| formula | system | theory | remark | Bader charge of Hf (ground state) [e] | Bader charge of Hf (with the core hole, counting its charge) [e] | adsorbate's gain of Bader electrons with the core hole (which overstates the charge transfer) |
|---|---|---|---|---|---|---|
| surface-hydroxylated m-HfO2(-111) (2.3 OH_t and 2.3 OH_br per nm²) | Hf atom (in HfI3; bonded to 3 I, and to 3 O of the surface) of reacted HfI4 (split into HfI3 (on Hf and O) and I (on Hf)), coverage 0.76 per nm² | r²SCAN on r²SCAN+rVV10 geometries | other products may be lower | 2.33 | 2.23 | 0.39 |